{"formula": "bare AlN (10-10) substrate", "case": "C atom (in CH3O; bonded to 3 H and O) of reacted MeOH (split into CH3O (on Al) and H (on N)), coverage 1.08 per nm²", "xc": "PBEsol ΔSCF on r²SCAN+rVV10 geometries", "remark": "its lab check passed, but had no case like this; other products may be lower", "binding energy Eb of the carbon 1s level with respect to the vacuum level of the surface without adsorbates (calibrated to one measured line) [eV]": 290.38}
{"formula": "α-cristobalite SiO2(101) surface with 4.9 single silanol groups per nm²", "case": "C atom (in C9H17HfN2O3; bonded to 2 H, N and O) of the adsorbed product of the step O-Hf(C5H5)(NMe2)2* + O3 → O-Hf(C5H5)(NMe2)(NMeCH2-OOOH)* (earlier: HfCp(NMe2)3 binds at O-H and loses NMe2 as HNMe2), coverage 0.61 per nm²", "xc": "HSE06 ΔSCF on r²SCAN+rVV10 geometries", "remark": "its lab check passed, but had no case like this; the product may have lower forms", "binding energy Eb of the carbon 1s level with respect to the vacuum level of the surface without adsorbates (calibrated to one measured line) [eV]": 292.86}
{"formula": "OH-terminated amorphous InGaZnO4 (6.9 OH nm⁻²)", "case": "C atom (bonded to 3 H and Al; C-Al 1.95 Å) of intact adsorbed AlMe2Cl, coverage 0.86 per nm²", "xc": "r²SCAN ΔSCF on r²SCAN+rVV10 geometries", "remark": "its lab check passed, but had no case like this; one small patch, and a learned potential made the glass; the surface is metastable, as it has a lower form; a bond of the surface opens", "binding energy Eb of the carbon 1s level with respect to the vacuum level of the surface without adsorbates (calibrated to one measured line) [eV]": 288.16}
{"formula": "bare Si(100), with buckled dimers (p(2×2))", "case": "C atom (bonded to H and 2 C) of intact adsorbed hexafluoroacetylacetone (enol), coverage 0.85 per nm²", "xc": "PBEsol ΔSCF on r²SCAN+rVV10 geometries", "remark": "its lab check passed, but had no case like this; less sure, as electrons probably drifted into a level that the hole pulls down", "binding energy Eb of the carbon 1s level with respect to the vacuum level of the surface without adsorbates (calibrated to one measured line) [eV]": 289.71}
{"formula": "bare Ir(111)", "case": "C atom (bonded to H and 2 C, and to Ir of the surface; one of 3 alike) of intact adsorbed pyridine, coverage 0.98 per nm²", "xc": "RPBE ΔSCF on r²SCAN+rVV10 geometries", "remark": "its lab check passed, but had no case like this", "EB(C 1s) (EF = 0, calibrated to one experimental line) [eV]": 284.26}
{"formula": "bare monoclinic HfO2(-111)", "case": "C atom (bonded to 3 H and Ga, and to Hf of the surface) of intact adsorbed GaMe3, coverage 0.76 per nm²", "xc": "PBEsol ΔSCF on r²SCAN+rVV10 geometries", "remark": "its lab check passed, but had no case like this", "binding energy Eb of the carbon 1s level with respect to the vacuum level of the surface without adsorbates (calibrated to one measured line) [eV]": 288.72}
{"formula": "bare Mo(110)", "case": "C atom (bonded to H and 2 C, and to Mo of the surface; C-C 1.43 to 1.45 Å, C-surface Mo 2.20 Å; one of 2 alike) of intact adsorbed pyridine, coverage 0.89 per nm²", "xc": "RPBE ΔSCF on r²SCAN+rVV10 geometries", "remark": "its lab check passed, but had no case like this", "EB(C 1s) (EF = 0, calibrated to one experimental line) [eV]": 284.00}
{"formula": "gaseous trichloro(propyl)silane (Si(nPr)Cl3)", "case": "C atom (bonded to 3 H and C), isolated molecule", "xc": "HSE06 ΔSCF on r²SCAN+rVV10 geometries", "C 1s binding energy (referenced to the vacuum level, calibrated to one measured line) [eV]": 290.80, "C 1s chemical shift referenced to the carbon atom bonded to 4 H in the free CH4 molecule [eV]": -0.04}
{"formula": "bare Ru(0001)", "case": "C atom (in C14H17Ru; bonded to 2 H and 2 C; one of 2 alike) of the adsorbed product of the step Ru(EtCp)2 → C14H17Ru* + H* (Ru(EtCp)2 dissociates at a C-H bond of an ethyl's CH3), coverage 0.99 per nm²", "xc": "r²SCAN ΔSCF on r²SCAN+rVV10 geometries", "remark": "its lab check passed, but had no case like this; the product may have lower forms; the hole is probably overscreened in this small cell; a charge-transfer final state, so the main line may lie higher", "EB(C 1s) (EF = 0, calibrated to one experimental line) [eV]": 286.24}
{"formula": "OH-terminated amorphous Al2O3 (7.2 OH nm⁻²)", "case": "C atom (bonded to 3 H and C; C-C 1.49 Å) of intact adsorbed acetone, coverage 0.90 per nm²", "xc": "r²SCAN ΔSCF on r²SCAN+rVV10 geometries", "remark": "one small patch, and a learned potential made the glass; the surface is metastable, as it has a lower form", "binding energy Eb of the carbon 1s level with respect to the vacuum level of the surface without adsorbates (calibrated to one measured line) [eV]": 291.59}
{"formula": "clean NiSi(010) (Pnma setting, b the shortest axis)", "case": "C atom (bonded to H, C and S, and to Ni of the surface) of intact adsorbed thiophene, coverage 0.89 per nm²", "xc": "PBEsol ΔSCF on r²SCAN+rVV10 geometries", "remark": "its lab check passed, but had no case like this; the thin slab distorts; the surface is metastable, as it has a lower form", "EB(C 1s) (EF = 0, calibrated to one experimental line) [eV]": 285.00}
{"formula": "clean Cu(111) surface", "case": "C atom (bonded to 3 H and C; one of 3 alike) of intact adsorbed GaEt3, coverage 1.14 per nm²", "xc": "PBEsol ΔSCF on r²SCAN+rVV10 geometries", "remark": "its lab check passed, but had no case like this", "EB(C 1s) (EF = 0, calibrated to one experimental line) [eV]": 283.92}
{"formula": "gaseous pentaethoxoniobium (Nb(OEt)5)", "case": "C atom (bonded to 3 H and C; one of 5 alike), isolated molecule", "xc": "PBEsol ΔSCF on r²SCAN+rVV10 geometries", "remark": "its lab check passed, but lacked some of these elements", "C 1s binding energy (referenced to the vacuum level, calibrated to one measured line) [eV]": 290.32, "C 1s chemical shift referenced to the carbon atom bonded to 4 H in the free CH4 molecule [eV]": -0.52}
{"formula": "a-Si3N4 with 4.3 NH2/nm² and 4.3 NH/nm²", "case": "C atom (in C5HF6O2, which has no bond to the surface; bonded to 3 F and C; one of 2 alike) of reacted hexafluoroacetylacetone (enol) (split into C5HF6O2 (with no bond to the surface) and H (on N)), coverage 0.86 per nm²", "xc": "PBEsol ΔSCF on r²SCAN+rVV10 geometries", "remark": "its lab check passed, but had no case like this; one small patch, and a learned potential made the glass; the surface is metastable, as it has a lower form; other products may be lower", "binding energy Eb of the carbon 1s level with respect to the vacuum level of the surface without adsorbates (calibrated to one measured line) [eV]": 295.89}
{"formula": "clean Rh(111) surface", "case": "C atom (bonded to 3 H and N; one of 8 alike) of intact adsorbed Hf(NMe2)4, coverage 1.01 per nm²", "xc": "RPBE ΔSCF on r²SCAN+rVV10 geometries", "remark": "its lab check passed, but had no case like this", "EB(C 1s) (EF = 0, calibrated to one experimental line) [eV]": 285.34}
{"formula": "bare TiN (100) substrate", "case": "C atom (bonded to 3 H and C) of intact adsorbed Si(nPr)Cl3, coverage 0.86 per nm²", "xc": "r²SCAN ΔSCF on r²SCAN+rVV10 geometries", "remark": "its lab check passed, but had no case like this; at best metastable, as a reacted form is lower; a bond of the surface opens; the hole is probably overscreened in this small cell", "EB(C 1s) (EF = 0, calibrated to one experimental line) [eV]": 286.04}
{"formula": "bare NiAl(110)", "case": "C atom (bonded to 2 O, and to Ni of the surface) of intact adsorbed CO2, coverage 1.08 per nm²", "xc": "r²SCAN ΔSCF on r²SCAN+rVV10 geometries", "remark": "its lab check passed, but had no case like this; at best metastable, as a reacted form is lower", "EB(C 1s) (EF = 0, calibrated to one experimental line) [eV]": 286.68}
{"formula": "clean W(110) surface", "case": "C atom (in C8H22MoN4; bonded to 2 H and N, and to 3 W of the surface; one of 2 alike) of reacted Mo(NMe2)4 (split into C8H22MoN4 (on W) and 2 × H (on W)), coverage 0.88 per nm²", "xc": "RPBE ΔSCF on r²SCAN+rVV10 geometries", "remark": "its lab check passed, but had no case like this; other products may be lower", "EB(C 1s) (EF = 0, calibrated to one experimental line) [eV]": 285.12}